Calculated properties

[optB88-vdW//rev-vdW-DF2] the reaction Mo(CH2CHCH2)* + O* → Mo* + CH2CH(CH2)O* on Mo(110) (remark: the same calculation in rev-vdW-DF2 missed its lab check; only an estimate, as no saddle converged): activation barrier with respect to the separately adsorbed reactants = 2.01 eV
[r²SCAN+rVV10//rev-vdW-DF2] *Ru(CH3)Cl3 + *H → *RuCl3 + *CH4 on Ru(0001) (remark: the same calculation in rev-vdW-DF2 missed its lab check; the saddle is only one stage's, and another may be higher; DFT didn't follow the whole path; the top lies below the separated reactants or products): activation barrier with respect to the separately adsorbed reactants = 0.74 eV